Computed values

At the PET-OMat-S (machine-learned potential) level, intermetallic Na6CdSn2 [C2/m, #12] (P = 6 GPa) shows a volume of 23.5 Å³/atom.